Calculated properties

Q: What does r²SCAN+rVV10 give for Ac₂SbP in P6₃/mmc?
A: The net magnetic moment μ is 0.00 Bohr magnetons per atom.

Task: estimate the vdW-DF-cx result for Ga₃PSe₂ in R3m.
Answer: net magnetic moment μ 0.00 Bohr magnetons per atom

Task: estimate the r²SCAN result for SmTa26C27 in P-3m1 (remark: 4f moments left out).
Answer: net magnetic moment μ 0.00 Bohr magnetons per atom

Task: estimate the r²SCAN+rVV10 result for Hf₁₅Ti₄C₁₆As₄ in R-3m.
Answer: net magnetic moment μ 0.00 Bohr magnetons per atom

Task: estimate the r²SCAN result for L10 PdAg in P4/mmm.
Answer: net magnetic moment μ 0.00 Bohr magnetons per atom

Q: What does r²SCAN give for Li7BaCo10Al12 in Amm2?
A: The net magnetic moment μ is 0.00 Bohr magnetons per atom.

Task: estimate the r²SCAN result for SrZn2(AsO4)2 in P21/c.
Answer: net magnetic moment μ 0.00 Bohr magnetons per atom

Task: estimate the r²SCAN result for LaNi₂P₂ in I4/mmm.
Answer: net magnetic moment μ 0.00 Bohr magnetons per atom

Task: estimate the r²SCAN result for NdNiSi2 in Cmcm (remark: 4f moments left out).
Answer: net magnetic moment μ 0.00 Bohr magnetons per atom

Task: estimate the r²SCAN result for CrMn7Si2B3 in Pmmn.
Answer: net magnetic moment μ 0.84 Bohr magnetons per atom

Task: estimate the r²SCAN+rVV10 result for orthorhombic Bi2Se3 in Pnma.
Answer: net magnetic moment μ 0.00 Bohr magnetons per atom

Q: What does r²SCAN give for ScZr₃O₃ in Pm-3m?
A: The net magnetic moment μ is 0.00 Bohr magnetons per atom.